First-principles data

Compound, Case, Theory, Remark, Result
gaseous pentakis(dimethylamido)niobium (Nb(NMe2)5), "Nb atom (bonded to 5 N), molecule in vacuo", HSE06 ΔSCF on r2SCAN+rVV10 geometries, "its lab check passed, but lacked some of these elements; its calibration, in a metal, may not carry over; less sure for a transition metal in a compound", "core-level Nb 3d5/2 binding energy (from the vacuum level, calibrated to one measured line) 210.14 eV"
bare Ru(0001), "Nb atom (bonded to 5 Cl, and to 3 Ru of the surface) of intact adsorbed NbCl5, coverage 0.99 per nm²", PBEsol ΔSCF on r2SCAN+rVV10 geometries, "its lab check passed, but had no case like this; its calibration, in a metal, may not carry over; less sure for a transition metal in a compound", "core-level Nb 3d5/2 binding energy (from the Fermi level, calibrated to one measured line) 204.12 eV"